Calculated properties

4H-cadmium diiodide, isolated sheet, 3L
functional: PBE+D3(BJ)
m_e*: 0.44 mₑ